Computed values

formula & symmetry & system & method & remark & result \\
\hline
monoclinic RbFeSe$_{2}$ & C2/c, #15 & neutral Se vacancy (V$_{Se}$), relative to the pure elements, supercell of 32 atoms & DFT (r2SCAN) & - & defect formation energy 2.0 eV \\
UAl3 & Pm-3m & (111) surface, 4.9 Å film & PET-OMat-S (machine-learned potential) & not the ground state & specific surface energy 1.3 J m-2 \\
monoclinic Ge$_{4}$C & C2/m, #12 & - & DFT (r2SCAN) & - & frequency of the lowest Γ-point optical mode (negative values denote imaginary frequencies) 74.66 cm⁻¹ \\
Pt3Pd13 & Amm2 & neutral Pd vacancy (site 7 of 7), 32-atom cell, Pt-rich & SOGGA11 & doubtful: it includes the strain energy of another functional's geometry & defect formation energy 1.0 eV \\
orthorhombic RbAu$_{2}$PSe$_{4}$ & I222, #23 & (001)-oriented surface, 13.1 Å thick layer & hybrid DFT (HSE06) & - & specific surface energy 0.1 J m-2 \\
monoclinic Mo$_{10}$Si$_{5}$P & C2, #5 & neutral Mo on the Si site (Mo$_{Si}$) (next to 10 Mo), 32-atom supercell & r²SCAN+D3(BJ)-ATM & - & density of states within about 0.4 eV of the Fermi energy 0.638 states/eV per atom \\
orthorhombic Pd$_{3}$Ni$_{4}$Ge$_{4}$ & Imm2, #44 & substitutional Al impurity at the Ge site (Al$_{Ge}$) (9-fold site), 1/12 substitution & HSE03 & - & density of states within about 0.4 eV of the Fermi energy 0.329 states/eV per atom \\
MoSi2-type Cr$_{2}$Al & - & - & r²SCAN+rVV10 & - & density of states within about 0.4 eV of the Fermi energy 0.721 states/eV per atom \\